crystal & symmetry & functional & largest spin moment within a sphere [μB] \\
\hline
Ti$_{2}$FePd & P4/mmm, #123 & r²SCAN & 1.94 \\